Simulation summary

Formula  Symmetry  Case  Method  Result
TeZn  -  -  r2SCAN+SOC  intrinsic electron or hole concentration at 900 K 8.6e+14 cm⁻³
Al₃Ca₃O₁₄SbSi₂  #150  n-type carriers  HSE06+SOC  Seebeck coefficient (1e+18 cm⁻³ doping, 300 K) -403 uV/K; Seebeck coefficient (1e+19 cm⁻³ doping, 300 K) -213 uV/K; Seebeck coefficient (1e+20 cm⁻³ doping, 300 K) -69 uV/K
BaNi₂P₄  #139  inner-shell 2p electrons of Ni atoms, reference: NiAl, in space group 221  r2SCAN  binding energy EB (EF = 0) 852.84 eV; core-level ΔEb 0.04 eV; core-level binding energy shift due to initial-state effects 0.15 eV; relaxation contribution to the binding energy shift -0.10 eV
Ca₂Hf₇O₁₆  #148  -  r2SCAN  rms vibrational amplitude of calcium along a single axis at T = 298 K 0.083 Å; rms vibrational amplitude of hafnium along a single axis at T = 298 K 0.054 Å; rms vibrational amplitude of oxygen along a single axis at T = 298 K 0.074 Å